Within rev-vdW-DF2, the reaction CH2NH* → CH2* + NH* on Ru(0001) (remark: not checked against measurements) is found to have a ΔEr (each adsorbed species calculated separately) of -0.86 eV.
An O atom (bonded to 3 Ga; 2.90 Å from the defect) at an O vacancy (charge 0; the missing O was bonded to 3 Ga; nearest metals Ga at 1.6 Å, Ga at 1.6 Å, Ga at 1.9 Å, Ga at 3.4 Å and Ga at 3.5 Å) in amorphous Ga₂O₃ was studied in LAK on r2SCAN geometries (remark: such values missed their lab check; a learned potential made the glass), where its C_Q (e²qQ/h) of ¹⁷O equals 5.88 MHz.
Within HSE06 ΔSCF on r2SCAN+rVV10 geometries, a C atom (bonded to 3 H and C) of intact adsorbed EtSH on bare non-crystalline InGaZnO₄ (at a coverage of 0.86/nm²) (remark: not checked against measurements; one small patch, and a learned potential made the glass; at best metastable, as a reacted form is lower) is found to have a C 1s core-level shift (CLS) with respect to carbon bonded to 3 H and one C in the free ethanethiol molecule of -0.32 eV.
Within DFT-LDA, bilayer H-MoTe₂ at 0° twist with the stacking sequence AbA BcB (anion positions in capital letters, lowest atomic plane first) (remark: not checked against measurements) is found to have a vertical distance between the nearest atomic planes of adjacent layers of 3.329 Å, a potential step (top vacuum minus bottom vacuum) of -69.5 mV, a rigid-layer shear mode frequency of 18.2 cm⁻¹, a rigid-layer breathing mode frequency of 25.3 cm⁻¹, an energy separation of the two uppermost valence bands at the K point of 84 meV and an average electrostatic potential at the top-layer atoms relative to the bottom-layer atoms of -64.5 mV.
the surface step WOCl₄* + B* → WOCl₃* + BCl* on the (110) face of tungsten was studied in optB88-vdW//rev-vdW-DF2 (remark: this method puts whole depositions too far uphill), where its ΔEr (each adsorbed species calculated separately) equals -0.71 eV.
Within transition-state theory on ωB97M-V//r2SCAN+rVV10 with a CCSD(T) cluster correction, the etch step (*O)Si(CH3)3 + HBr(g) → (*O)SiBr(CH3)2 + CH4(g) (HBr replacing CH3) on α-cristobalite SiO2(101) with 2.4 OSiMe3 and 2.4 OH per nm² (1.63 nm² cell) (remark: r2SCAN+rVV10 missed its lab check on barriers) is found to have a log10(rate/s⁻¹) per free site, from the gas at 1 Torr and 25 °C of -19.8, a log10(rate/s⁻¹) per free site, from the gas at 1 Torr and 250 °C of -10.3, a log10(rate/s⁻¹) per free site, from the gas at 1 Torr and 600 °C of -5.1, a log10(k/s⁻¹) from the adsorbed state at 25 °C of -15.1, a log10(k/s⁻¹) from the adsorbed state at 250 °C of -3.2 and a log10(k/s⁻¹) from the adsorbed state at 600 °C of 3.0.
the gas-phase abstraction VOCl3 + H → VOCl2 + HCl was studied in r2SCAN-D4//ωB97X-D3(BJ) (remark: the same calculation in ωB97M-V missed its lab check on activation energies; a lower saddle may exist), where its doublet TS enthalpy relative to isolated reactants (T = 298 K) equals -6.2 kJ mol⁻¹.
An Al atom (bonded to 3 C, and to O of the surface) of intact adsorbed AlEt3 on (111) face of TiN with a full O adlayer, one-third H-capped, occupying the positions of the missing next N layer (at a coverage of 1.08/nm²) was studied in r2SCAN on r2SCAN+rVV10 geometries (remark: an idealized termination), where its Bader charge on Al in the ground state equals 2.31 e, its Bader charge on Al in the core-hole state, including the charge of the hole equals 2.40 e and its increase in the adsorbate's Bader electron population with the core hole (an overestimate of the charge transfer) equals 0.29.
Within DD-PBE0 on HSE06 geometries, an yttrium interstitial defect (Yᵢ) in Si-I (charge +1, spin 1, about C3v symmetry, nucleus: Si with 4 Si at 2.35 to 2.36 Å, 5.97 Å from the atom with the most spin, mean of 6 alike) (remark: the ground state is unsure) is found to have a net spin within the atom's Voronoi cell of 0.007 electrons.
A nickel interstitial defect (Niᵢ) in zinc-blende InP (zero net charge) was studied in r2SCAN + T-matrix and Boltzmann transport (remark: this method missed its lab check), where its concentration of defects at which the phonon thermal conductivity at 300 K falls by 10% equals 9.6e+17 cm^-3 and its concentration of defects at which the phonon thermal conductivity at 300 K falls by 50% equals 2.2e+19 cm^-3.
Within hybrid DFT (HSE06), a regular Si-Si bond + F near the SiO₂/Si(001) interface (model 3) (1.6 Å from interface 1 on the Si side) (remark: one site in one model; the passivant doesn't stay bonded at the defect; the defect moves or rebonds away from this site; not checked against measurements) is found to have a defect passivation energy with chemical potentials set by F₂ molecules (Fermi energy at Si midgap, negative if exothermic) of -3.50 eV and a passivation energy with HF, releasing 1/2 H₂ (negative if exothermic, Fermi level at Si midgap) of -0.59 eV.
ZnO (wurtzite), Mg content 58.3% of cation sites (zero external stress, single Mg₂₈Zn₂₀O₄₈ SQS cell, concerted ferroelectric switching via layered hexagonal geometry) was studied in DFT (r2SCAN), where its spontaneous polarisation along c, taken as half the switched charge equals 79.6 μC/cm2.